First-principles data

At the HSE06 hybrid DFT level, GaCuS2 (space group R-3m, #166) shows a mean electron effective mass of 0.33 electron masses. Measurements on GaCuS2 (I-42d) find an electron mass of 0.13 m_e (phase-shift-difference).

At the r²SCAN+D3(BJ) level, CsLiOsO4 (space group I-4) (remark: doubtful) shows a mean electron effective mass of 8.09 electron masses.